Computed values

[HSE06] ordered CaS0.75Se0.25 in Pm-3m: calculated smallest direct gap = 3.321 eV
[TASK] In2GaAlP4 in Pmm2: calculated smallest direct gap = 2.203 eV